DFT results

| formula | space group | system | experimental value | method | B$_{0}$ [GPa] |
|---|---|---|---|---|---|
| trigonal Te | - | - | bulk modulus 23 GPa (298 K, isothermal) | DFT (PBEsol) | 37 |
| AlN$_{4}$Sc$_{3}$ | Pmmm | - | - | r2SCAN meta-GGA | 222 |
| Co$_{2}$V$_{2}$Zr | I4/mmm | - | - | DFT (PBEsol) | 174 |
| Mo$_{2}$N$_{4}$WZr | P$\bar{3}$m1 | - | - | PET-OMat-S (machine-learned potential) | 305 |
| MoSeTe | R3m | - | - | PBE+D3(BJ) | 54 |
| Au$_{7}$Pd | Fm$\bar{3}$m | - | - | PET-OMat-S (machine-learned potential) | 140 |
| cubic InN | - | at 3 GPa | InN (wurtzite, P63mc) at ambient pressure: bulk modulus 126 GPa | DFT (PBEsol) | 139 |
| CdPbS$_{2}$ | R$\bar{3}$m | - | - | PET-OMAD-S (machine-learned potential) | 68 |